AlAsGa$_2$P$_2$ [Imm2] by GFN1-xTB (tight binding) => G$_H$ 35.64 GPa, Hill-averaged Young's modulus 90.28 GPa
Ag$_3$As$_2$Ca$_3$P [P-6] by MACE-MPA-0 (machine-learned potential) => G$_H$ 36.38 GPa, Hill-averaged Young's modulus 91.32 GPa, stiffness matrix element C11 110.5 GPa, stiffness matrix element C12 36.83 GPa, stiffness matrix element C13 38.98 GPa, stiffness matrix element C33 108.8 GPa
In4GaAlAs6 [P3m1] by PET-MAD-S 1.6 (machine-learned potential) => G$_H$ 29.57 GPa, Hill-averaged Young's modulus 76.03 GPa, stiffness matrix element C11 99.69 GPa, stiffness matrix element C12 43.58 GPa, stiffness matrix element C13 30.28 GPa, stiffness matrix element C33 125.0 GPa
Al$_6$TiW [P4/mmm] by EAM (force field) (remark: doubtful: it relaxed to a cell whose proportions differ from the given one's by over 8%) => G$_H$ 25.17 GPa, Hill-averaged Young's modulus 68.55 GPa, stiffness matrix element C11 107.6 GPa, stiffness matrix element C12 75.20 GPa, stiffness matrix element C13 69.62 GPa, stiffness matrix element C33 100.1 GPa
In4GaN5 [R-3m] by PET-MAD-S 1.6 (machine-learned potential) => G$_H$ 89.93 GPa, Hill-averaged Young's modulus 234.0 GPa, stiffness matrix element C11 330.5 GPa, stiffness matrix element C12 157.8 GPa, stiffness matrix element C13 98.37 GPa, stiffness matrix element C33 391.0 GPa
AlBGaP$_3$ [Imm2] by MACE-MPA-0 (machine-learned potential) => G$_H$ 42.49 GPa, Hill-averaged Young's modulus 109.7 GPa, ν$_H$ 0.291, calculated Vickers hardness (empirical relation) 6.415 GPa, longitudinal wave velocity of the polycrystalline aggregate 6.741 km s⁻¹, transverse acoustic velocity v$_T$ in polycrystalline form 3.660 km s⁻¹
ordered Cd$_{0.2}$Hg$_{0.8}$Se [Imm2] by Stillinger-Weber (force field) => G$_H$ 20.95 GPa, Hill-averaged Young's modulus 55.40 GPa, ν$_H$ 0.322, longitudinal wave velocity of the polycrystalline aggregate 3.211 km s⁻¹, transverse acoustic velocity v$_T$ in polycrystalline form 1.644 km s⁻¹, θ$_D$^el 180.4 K
CN$_4$Ta$_2$Zr$_3$ [Amm2] by PET-OMat-S (machine-learned potential) => G$_H$ 131.9 GPa, Hill-averaged Young's modulus 336.3 GPa, ν$_H$ 0.274, longitudinal wave velocity of the polycrystalline aggregate 6.591 km s⁻¹, transverse acoustic velocity v$_T$ in polycrystalline form 3.675 km s⁻¹, θ$_D$^el 532.7 K
MgSrTe$_2$ [P4/mmm] by MACE-MPA-0 (machine-learned potential) => G$_H$ 23.45 GPa, Hill-averaged Young's modulus 58.18 GPa, stiffness matrix element C11 69.97 GPa, stiffness matrix element C12 26.44 GPa, stiffness matrix element C13 15.91 GPa, stiffness matrix element C33 80.12 GPa
Al$_5$As$_6$In [Pmm2] by PET-MAD-S 1.6 (machine-learned potential) => G$_H$ 36.99 GPa, Hill-averaged Young's modulus 93.38 GPa, ν$_H$ 0.262, calculated Vickers hardness (empirical relation) 5.586 GPa, longitudinal wave velocity of the polycrystalline aggregate 5.306 km s⁻¹, transverse acoustic velocity v$_T$ in polycrystalline form 3.013 km s⁻¹
Co$_8$NbTa$_2$Ti [P3m1] by SevenNet-l3i5 (machine-learned potential) => G$_H$ 58.12 GPa, Hill-averaged Young's modulus 160.2 GPa, stiffness matrix element C11 313.4 GPa, stiffness matrix element C12 168.9 GPa, stiffness matrix element C13 167.2 GPa, stiffness matrix element C33 333.3 GPa
iron (Fe) [Fm-3m] by MACE-MPA-0 (machine-learned potential) => G$_H$ 75.63 GPa, Hill-averaged Young's modulus 162.5 GPa, stiffness matrix element C11 114.0 GPa, stiffness matrix element C12 38.42 GPa, stiffness matrix element C44 120.0 GPa, ν$_H$ 0.074; vs lab value: Fe (bcc, Im-3m): shear modulus = 81 GPa; Fe (α, Im-3m): Young's modulus = 210 GPa (293 K); Fe (α, bcc, Im-3m): Poisson's ratio = 0.28
AuCuLi [Imma] by PET-MAD-S 1.6 (machine-learned potential) => G$_H$ 40.07 GPa, Hill-averaged Young's modulus 102.7 GPa, ν$_H$ 0.281, longitudinal wave velocity of the polycrystalline aggregate 3.759 km s⁻¹, transverse acoustic velocity v$_T$ in polycrystalline form 2.074 km s⁻¹, θ$_D$^el 273.7 K
In7PAs6 [R3m] by SevenNet-0 (machine-learned potential) => G$_H$ 17.45 GPa, Hill-averaged Young's modulus 46.01 GPa, stiffness matrix element C11 67.67 GPa, stiffness matrix element C12 31.09 GPa, stiffness matrix element C13 28.86 GPa, stiffness matrix element C33 67.72 GPa
SnCdZn2O4 [Pm] by MACE-MPA-0 (machine-learned potential) => G$_H$ 12.34 GPa, Hill-averaged Young's modulus 34.92 GPa, ν$_H$ 0.415, longitudinal wave velocity of the polycrystalline aggregate 3.751 km s⁻¹, transverse acoustic velocity v$_T$ in polycrystalline form 1.431 km s⁻¹, θ$_D$^el 197.4 K
In3GaN4 [R3m] by CHGNet 0.3.0 (machine-learned potential) => G$_H$ 27.17 GPa, Hill-averaged Young's modulus 75.17 GPa, stiffness matrix element C11 146.3 GPa, stiffness matrix element C12 85.49 GPa, stiffness matrix element C13 77.54 GPa, stiffness matrix element C33 198.0 GPa